Relaxed structures from a DFT study of interstitial Pd in InAl3As4 (P-43m)

They can include metastable forms and reference structures, such as a clean host or a free molecule. Learned potentials proposed many of the starting structures, and made any amorphous part.

A periodic cell (Al18As24In6Pd, charge -1, net moment 1 μB), relaxed in DD-RSH-CAM:
49
Lattice="-5.7807 -5.7807 5.7807 -5.7807 5.7807 5.7807 -5.7807 0 -11.5614" pbc="T T T"
Al -8.657 0.047 -8.643
As -7.24 1.47 -7.217
Al -8.745 -2.865 -5.813
Al -8.683 2.878 -5.794
In -5.704 -0.095 -5.682
As -10.097 -4.246 -4.289
As -7.395 -1.51 -4.28
As -10.096 1.53 -4.289
Al -11.61 -2.897 -2.885
Al -5.894 -2.885 -2.864
Al -8.725 0.019 -2.914
Al -2.893 0.091 -2.869
Al -11.615 2.909 -2.93
As -7.287 1.512 -1.561
As -10.079 4.267 -1.584
As -7.372 -4.268 -1.487
As -10.091 -1.49 -1.544
As -13.103 1.541 -1.509
As -4.329 -1.468 -1.411
Al -8.668 2.889 -0.08
Al -8.71 -2.807 0
In -11.632 -0.036 -0.043
In -0.017 0.009 0
In -5.829 0.067 0.035
As -10.068 -4.178 1.513
As -13.126 -1.491 1.505
As -7.298 -1.484 1.517
As -1.547 -1.477 1.496
As -10.115 1.419 1.475
As -4.279 1.523 1.537
As -7.213 4.313 1.491
Pd -9.759 3.959 1.831
Al -5.792 -2.878 2.882
Al -11.578 -2.812 2.882
Al -14.503 0.019 2.861
Al -8.712 -0.008 2.882
Al -5.79 2.897 2.908
As -4.312 -1.464 4.246
As -7.284 -4.229 4.305
As -10.062 -1.492 4.302
As -7.335 1.522 4.26
As -4.284 4.283 4.285
In -11.564 0.061 5.745
Al -8.689 -2.877 5.814
In -5.817 0.029 5.768
Al -8.696 2.897 5.789
As -7.308 -1.477 7.297
As -10.068 1.519 7.295
Al -8.696 0.026 8.684

A periodic cell (Al18As24In6Pd, charge +4), relaxed in DD-RSH-CAM with forces of up to 0.11 eV/Å left:
49
Lattice="-5.7807 -5.7807 5.7807 -5.7807 5.7807 5.7807 -5.7807 0 -11.5614" pbc="T T T"
As -7.274 -1.485 -9.996
As -7.33 1.509 -7.237
Al -8.844 -2.786 -5.903
In -5.761 0.014 -5.779
Al -8.727 2.917 -5.783
As -7.324 -1.586 -4.254
As -13.068 -1.496 -4.263
As -10.072 1.514 -4.26
As -10.046 -4.251 -4.236
Al -8.698 0.006 -2.884
Al -2.854 0.036 -2.885
Al -11.57 2.872 -2.871
Al -11.613 -2.882 -2.849
Al -5.611 -2.787 -2.781
As -10.011 -1.559 -1.557
As -7.266 -4.232 -1.542
As -13.16 1.535 -1.457
As -7.283 1.526 -1.542
As -4.191 -1.409 -1.427
As -10.125 4.208 -1.434
In -11.464 -0.086 -0.102
Al -8.688 -2.877 0.017
In -5.785 0.032 0.012
Al -8.655 2.88 -0.016
As -10.061 -4.272 1.518
As -7.301 -1.483 1.477
As -13.098 -1.427 1.535
Pd -13.108 1.531 1.532
As -10.072 1.528 1.532
As -4.275 1.534 1.513
As -7.32 4.286 1.493
Al -11.519 -2.862 2.915
Al -5.821 -2.874 2.867
Al -8.68 -0.05 2.911
Al -2.911 0.019 2.896
Al -5.809 2.884 2.868
Al -14.557 -0.107 3.014
As -4.391 -1.408 4.218
As -7.342 1.538 4.244
As -7.254 -4.246 4.304
As -10.025 -1.527 4.292
As -4.308 4.248 4.263
In -5.791 5.719 5.747
Al -8.657 -2.901 5.802
In -11.489 -0.065 5.811
In -5.844 0.053 5.793
Al -8.636 2.909 5.809
As -10.051 1.547 7.305
Al -8.724 -0.063 8.674

A periodic cell (Al18As24In6Pd, charge +3, net moment 1 μB), relaxed in DD-RSH-CAM:
49
Lattice="-5.7807 -5.7807 5.7807 -5.7807 5.7807 5.7807 -5.7807 0 -11.5614" pbc="T T T"
As -7.29 -1.503 -9.998
As -7.309 1.506 -7.257
Al -8.828 -2.75 -5.848
In -5.766 0.032 -5.778
Al -8.717 2.88 -5.784
As -13.076 -1.491 -4.25
As -7.303 -1.499 -4.258
As -10.092 1.515 -4.261
As -10.053 -4.258 -4.248
Al -11.606 -2.884 -2.859
Al -8.692 0.036 -2.884
Al -2.854 0.034 -2.881
Al -5.645 -2.769 -2.809
Al -11.57 2.882 -2.85
As -7.262 -4.244 -1.564
As -10.009 -1.548 -1.566
As -7.292 1.518 -1.513
As -4.205 -1.418 -1.434
As -13.153 1.548 -1.413
As -10.108 4.235 -1.441
In -11.478 -0.118 -0.069
Al -8.684 -2.883 -0.002
In -5.792 0.033 0.016
Al -8.66 2.89 -0.008
As -10.046 -4.268 1.515
As -13.086 -1.506 1.513
As -7.3 -1.496 1.479
As -10.084 1.534 1.52
As -4.281 1.526 1.509
Pd -13.103 1.553 1.513
As -7.31 4.292 1.494
Al -11.54 -2.895 2.909
Al -5.821 -2.879 2.879
Al -8.689 -0.04 2.895
Al -2.904 0.031 2.891
Al -5.802 2.885 2.871
Al -14.526 -0.122 2.96
As -4.375 -1.412 4.222
As -7.34 1.531 4.243
As -7.257 -4.253 4.315
As -10.033 -1.535 4.274
As -4.304 4.24 4.28
Al -8.665 -2.895 5.806
In -11.489 -0.061 5.795
In -5.85 0.042 5.79
Al -8.647 2.901 5.806
In -5.788 5.719 5.772
As -10.054 1.538 7.309
Al -8.722 -0.05 8.703

A periodic cell (Al18As24In6Pd, charge -2), relaxed in DD-RSH-CAM:
49
Lattice="-5.7807 -5.7807 5.7807 -5.7807 5.7807 5.7807 -5.7807 0 -11.5614" pbc="T T T"
As -7.316 1.493 -7.315
In -5.735 0.076 -5.811
Al -8.657 2.832 -5.761
Al -8.654 -2.826 -5.725
As -10.204 -4.263 -4.259
As -7.313 -1.331 -4.308
As -10.102 1.521 -4.265
Al -11.624 -2.875 -2.885
Al -8.65 0.112 -2.88
Al -11.574 2.902 -2.887
Al -5.784 2.859 -2.89
Al -2.932 -0.067 -2.808
As -4.395 -1.659 -1.666
As -9.958 -1.584 -1.591
As -13.046 1.485 -1.589
As -15.812 -1.505 -1.49
As -10.053 4.253 -1.494
As -7.256 1.523 -1.44
As -7.321 -4.286 -1.339
In -5.685 -0.082 -0.074
In -11.313 -0.03 -0.069
In -0.047 -0.014 -0.018
Al -8.63 2.917 0.033
Al -8.661 -2.875 0.089
Pd -13.552 0.868 0.882
As -13.032 -1.608 1.476
As -7.253 -1.455 1.523
As -1.535 -1.517 1.495
As -9.94 1.511 1.53
As -4.292 1.508 1.48
As -7.262 4.303 1.545
As -10.027 -4.286 1.552
Al -12.145 2.34 2.338
Al -5.79 -2.878 2.885
Al -8.607 0.022 2.935
Al -2.911 -0.003 2.854
Al -5.767 2.902 2.903
Al -14.447 0.055 2.975
As -7.304 -4.272 4.254
As -10.047 -1.495 4.26
As -4.277 -1.509 4.261
As -7.267 1.545 4.321
Al -8.734 2.981 5.725
Al -8.676 -2.887 5.766
In -11.515 -0.011 5.821
In -5.776 -0.01 5.776
As -7.314 -1.494 7.264
As -10.044 1.545 7.281
Al -8.682 0.013 8.642

A periodic cell (Al18As24In6Pd, charge +2), relaxed in DD-RSH-CAM:
49
Lattice="-5.7807 -5.7807 5.7807 -5.7807 5.7807 5.7807 -5.7807 0 -11.5614" pbc="T T T"
As -7.307 -1.529 -9.993
As -7.309 1.504 -7.276
Al -8.827 -2.717 -5.777
In -5.765 0.057 -5.785
Al -8.721 2.849 -5.782
As -10.094 -4.266 -4.262
As -7.287 -1.419 -4.262
As -13.09 -1.477 -4.237
As -10.113 1.515 -4.247
Al -11.609 -2.88 -2.863
Al -5.662 -2.766 -2.87
Al -2.85 0.031 -2.882
Al -8.684 0.062 -2.874
Al -5.753 2.853 -2.879
Al -14.509 -0.034 -2.825
Al -11.578 2.884 -2.812
As -7.267 -4.248 -1.612
As -10.028 -1.522 -1.564
As -4.218 -1.435 -1.457
As -7.285 1.517 -1.49
As -13.161 1.552 -1.351
As -10.091 4.257 -1.446
Al -8.679 -2.876 -0.037
In -11.488 -0.128 -0.01
In -5.784 0.025 0.015
Al -8.652 2.901 0.001
As -10.018 -4.266 1.499
As -13.075 -1.59 1.502
As -7.283 -1.515 1.472
As -10.05 1.524 1.512
As -4.282 1.524 1.506
Pd -13.133 1.564 1.511
As -7.288 4.307 1.488
Al -5.811 -2.887 2.891
Al -14.509 -0.142 2.892
Al -8.668 -0.036 2.879
Al -2.906 0.028 2.886
Al -5.796 2.889 2.873
As -4.364 -1.418 4.24
As -7.33 1.524 4.248
As -7.261 -4.26 4.321
As -10.028 -1.536 4.255
As -4.312 4.238 4.299
Al -8.67 -2.886 5.808
In -11.49 -0.048 5.76
In -5.852 0.038 5.796
Al -8.661 2.894 5.799
In -5.804 5.715 5.798
As -10.059 1.524 7.306

A periodic cell (Al18As24In6Pd), relaxed in DD-RSH-CAM:
49
Lattice="-5.7807 -5.7807 5.7807 -5.7807 5.7807 5.7807 -5.7807 0 -11.5614" pbc="T T T"
As -10.046 -1.501 -7.29
As -7.286 1.51 -7.292
Al -8.641 -2.873 -5.792
In -11.545 -0.005 -5.776
In -5.778 0.018 -5.784
Al -8.668 2.893 -5.782
In -11.557 5.772 -5.782
As -10.054 -4.253 -4.306
As -10.076 1.536 -4.277
As -7.351 -1.439 -4.212
Al -11.556 -2.892 -2.896
Al -2.88 0.009 -2.891
Al -11.576 2.904 -2.87
Al -5.783 2.888 -2.894
Al -8.717 0.074 -2.845
As -13.129 1.454 -1.571
As -9.995 4.324 -1.567
As -7.263 -4.256 -1.519
As -10.051 -1.509 -1.507
As -4.265 -1.501 -1.52
As -7.284 1.527 -1.484
Al -8.66 -2.892 -0.005
In -11.558 -0.016 -0.008
In -5.779 -0.009 -0.012
Pd -11.579 2.89 0.019
Al -8.692 2.901 0.007
As -10.048 -4.27 1.504
As -13.065 -1.5 1.504
As -7.263 -1.529 1.504
As -1.511 -1.496 1.51
As -4.288 1.5 1.508
As -7.295 4.284 1.499
As -9.989 1.451 1.562
Al -14.416 0.065 2.843
Al -5.758 -2.905 2.89
Al -8.627 -0.066 2.934
Al -2.898 0.009 2.885
Al -11.549 2.907 2.859
Al -5.803 2.881 2.881
As -7.275 -4.274 4.274
As -10.061 -1.532 4.289
As -7.282 1.495 4.288
As -4.294 4.25 4.272
Al -8.674 -2.916 5.782
In -11.569 -0.003 5.766
Al -8.668 2.895 5.777
As -7.277 -1.527 7.263
As -10.051 1.494 7.267
Al -8.713 -0.066 8.623

A periodic cell (Al18As24In6Pd, charge +1, atomic moments summing to 0.7 μB), relaxed in r2SCAN with forces of up to 0.11 eV/Å left:
49
Lattice="-5.7807 -5.7807 5.7807 -5.7807 5.7807 5.7807 -5.7807 0 -11.5614" pbc="T T T"
As -7.252 1.463 -7.336
As -10.062 4.255 -7.213
Al -8.676 -2.888 -5.781
In -5.772 -0.022 -5.79
Al -8.558 2.811 -5.807
As -10.043 -4.288 -4.264
As -7.279 -1.514 -4.282
As -10.051 1.472 -4.267
As -13.081 -1.501 -4.239
Pd -9.982 4.21 -4.249
Al -11.547 -2.882 -2.89
Al -8.633 -0.007 -2.866
Al -2.896 -0.022 -2.892
Al -11.66 2.858 -2.873
Al -5.731 2.862 -2.88
Al -14.465 -0.004 -2.846
As -7.233 -4.245 -1.464
As -10.026 -1.52 -1.512
As -4.275 -1.507 -1.496
As -13.079 1.475 -1.462
As -7.248 1.497 -1.511
As -10.015 4.256 -1.52
Al -8.659 -2.887 0.016
In -11.496 0.007 -0.007
In -5.769 -0.008 0.014
In -0.115 0.049 -0.015
Al -8.62 2.852 -0.004
As -10.036 -4.307 1.484
As -12.968 -1.513 1.501
As -7.275 -1.505 1.514
As -1.59 -1.508 1.513
As -10.028 1.514 1.508
As -4.301 1.525 1.531
As -7.282 4.27 1.516
Al -5.786 -2.89 2.899
Al -8.669 -0.01 2.891
Al -2.945 0 2.897
Al -14.343 0.052 2.927
Al -11.54 2.897 2.884
Al -5.812 2.88 2.929
As -7.338 -4.241 4.262
As -10.046 -1.505 4.286
As -4.294 -1.509 4.293
As -7.313 1.496 4.289
Al -8.692 -2.876 5.813
In -11.546 -0.021 5.801
In -5.825 -0.011 5.777
Al -8.709 2.863 5.784
As -10.067 1.488 7.322
